Calculated properties

[DFT-PBEsol] FrAuSe [Cmcm], in the FrAuS lattice (remark: doubtful): mean high-frequency relative permittivity = 5.545, directionally averaged long-wavelength refractive index = 2.355
[MS1] HfTaAl2 [Cmmm]: formation enthalpy = -0.28 eV atom⁻¹
[MACE-MPA-0 (machine-learned potential)] CaAgCdSi2 [I-4m2]: bulk modulus K = 68 GPa
[DFT (LDA)] TaCdAg [P4/nmm]: computed band-gap energy = 0.00 eV
[PET-OMat-S (machine-learned potential)] Mo4CuGa [I422]: Voigt–Reuss–Hill shear modulus = 55.01 GPa, Young's modulus E in the Hill approximation = 150.0 GPa, elastic stiffness constant C11 = 218.0 GPa, elastic stiffness constant C12 = 171.1 GPa, elastic stiffness constant C13 = 144.3 GPa, elastic stiffness constant C33 = 297.6 GPa
[DFT-r2SCAN] SrPdZn4 [P-6m2] (remark: without LO-TO splitting): highest-frequency Γ mode without LO–TO splitting = 203 1/cm
[r2SCAN-L] AgSb [I41/amd] (remark: doubtful): Fermi velocity averaged over the Fermi surface = 7.794 10⁵ m/s
[WC] Zr2Pd2LiAg [Amm2]: formation enthalpy = -0.41 eV atom⁻¹
[PBEsol+U] YCuSe2 [R-3m]: ε(0) = 10.4
[DFT-PBEsol] Zr2CoAl8 [P4/mmm]: elastic stiffness constant C33 = 229.1 GPa, elastic stiffness constant C44 = 76.26 GPa, Poisson's ratio (Hill) = 0.224, longitudinal wave velocity of the polycrystalline aggregate = 7.176 km s⁻¹, polycrystalline shear wave velocity = 4.280 km s⁻¹, θD from the mean sound velocity = 557.4 K
[HISS] ordered InP0.5Sb0.5 [Cm]: volume = 29.4 A^3/atom
[DFT (LDA)] YV2Al4 [I4/mmm]: formation enthalpy = -0.36 eV atom⁻¹
[DFT-HSE06] mercuric fluoride (HgF2) [Pnma]: wavenumber of the lowest-lying optical phonon at the Brillouin zone centre (negative if imaginary) = 32.70 1/cm
[r2SCAN+D3(BJ)] orthorhombic ZnSiN2 [Pna21], -0.5% biaxial strain in the (001) plane (remark: without LO-TO splitting): highest-frequency Γ mode without LO–TO splitting = 961 1/cm
[DFT-r2SCAN] Sc2Se2Te [Immm]: formation enthalpy = -1.78 eV atom⁻¹
[DFT-r2SCAN] Li3BrICl [Cc], (100) plane strained biaxially by -1.5%: distance from Li to its farthest first-shell neighbor = 2.768 Å, strain along the (100) plane normal = 1.100 %
[DD-RSH-CAM] CsAuS [Cmcm]: computed band-gap energy = 3.56 eV
[MACE-MPA-0 (machine-learned potential)] ordered Mg0.6Zn0.4Se [R-3m]: formation enthalpy = -0.90 eV atom⁻¹
[DFT (LDA)] PdGa2 [Fm-3m] (remark: without LO-TO splitting): highest-frequency Γ mode without LO–TO splitting = 188 1/cm
[DFT-PBEsol] AgVF6 [C2/m]: d_min(F–first shell) = 1.790 Å, distance from F to its farthest first-shell neighbor = 1.793 Å
[optB88-vdW] 3C-aluminum nitride, under uniaxial strain of -3% in the [110] direction, other dimensions fixed: strain energy = 12.61 meV per atom, uniaxial stress σ (positive in tension) = -13.05 GPa
[DFT-PBEsol] AgGeP [R3m]: wavenumber of the lowest-lying optical phonon at the Brillouin zone centre (negative if imaginary) = 65.67 1/cm
[DFT-HSE06] Pb4Mg3Se2Te5 [R3m]: average electron effective mass = 0.63 m₀
[DFT-r2SCAN] AgZn2AlSO3 [Cm]: mean bond length at the S site for 4-fold coordination = 2.343 Å, mean bond length at the O site for 4-fold coordination = 2.041 Å
[r2SCAN+D4] ordered CaS0.25Se0.75 [Cmmm]: computed band-gap energy = 2.53 eV
[DFT-HSE06] Sc2S2Te [Immm]: computed band-gap energy = 1.62 eV
[PET-OMat-S (machine-learned potential)] SrCo2In2 [I4/mmm]: wavenumber of the lowest-lying optical phonon at the Brillouin zone centre (negative if imaginary) = 98.26 1/cm
[DFT-PBEsol] YScCSe [P-6m2]: elastic stiffness constant C33 = 230.8 GPa, elastic stiffness constant C44 = 82.05 GPa, Poisson's ratio (Hill) = 0.227, longitudinal wave velocity of the polycrystalline aggregate = 6.382 km s⁻¹, polycrystalline shear wave velocity = 3.793 km s⁻¹, θD from the mean sound velocity = 479.4 K
[DFT-HSE06] Fe3In [Pm-3m]: volume = 14.6 A^3/atom
[AM05] MoNbAl6 [C2/m]: formation enthalpy = -0.35 eV atom⁻¹
[DFT-PBEsol] 312 MAX phase Ti3C2Ge: density of states within about 0.4 eV of the Fermi energy = 0.312 states/eV per atom
[DFT (LDA)] La3LuO6 [P3m1], P = 20 GPa: computed Eg (direct) = 3.718 eV